Simulation summary

[DFT-r2SCAN] Zr₆NbZn₅ (Immm, #71): 450 nm reflectance = 54 %, 550 nm reflectance = 54 %, 633 nm reflectance = 54 %, 650 nm reflectance = 53 %
[DFT-r2SCAN] Ca₂PdCu₃Sn₄ (P4̄m2, #115): 450 nm reflectance = 44 %, 550 nm reflectance = 56 %, 633 nm reflectance = 69 %, 650 nm reflectance = 70 %
[DFT-r2SCAN] YPt₃B (P2₁/m, #11): 450 nm reflectance = 49 %, 550 nm reflectance = 51 %, 633 nm reflectance = 54 %, 650 nm reflectance = 55 %
[DFT-r2SCAN] Pd₄Cu₄Ag (P1̄, #2): 450 nm reflectance = 54 %, 550 nm reflectance = 60 %, 633 nm reflectance = 63 %, 650 nm reflectance = 63 %
[DFT-r2SCAN] Zn7Ga5 (C2/m): 450 nm reflectance = 88 %, 550 nm reflectance = 86 %, 633 nm reflectance = 84 %, 650 nm reflectance = 83 %
[DFT-r2SCAN] BaPdPtZn (R3m): 450 nm reflectance = 42 %, 550 nm reflectance = 41 %, 633 nm reflectance = 47 %, 650 nm reflectance = 49 %
[DFT-r2SCAN] HfTiFeCo (F-43m): 450 nm reflectance = 55 %, 550 nm reflectance = 53 %, 633 nm reflectance = 52 %, 650 nm reflectance = 53 %
[DFT-r2SCAN] Th₂Rh₅Ge₂ (P4/mmm, #123): 450 nm reflectance = 45 %, 550 nm reflectance = 55 %, 633 nm reflectance = 59 %, 650 nm reflectance = 58 %
[DFT-r2SCAN] MgTiCo₂ (P4/mmm, #123): 450 nm reflectance = 51 %, 550 nm reflectance = 56 %, 633 nm reflectance = 57 %, 650 nm reflectance = 58 %
[DFT-r2SCAN] LiBa2OsO6 (Fm-3m): 450 nm reflectance = 31 %, 550 nm reflectance = 26 %, 633 nm reflectance = 23 %, 650 nm reflectance = 22 %
[DFT-r2SCAN] Y₄ScIn₂ (R3̄m, #166): 450 nm reflectance = 40 %, 550 nm reflectance = 48 %, 633 nm reflectance = 50 %, 650 nm reflectance = 50 %
[DFT-r2SCAN] MoPd₂Zn (P4/mmm, #123): 450 nm reflectance = 58 %, 550 nm reflectance = 57 %, 633 nm reflectance = 61 %, 650 nm reflectance = 62 %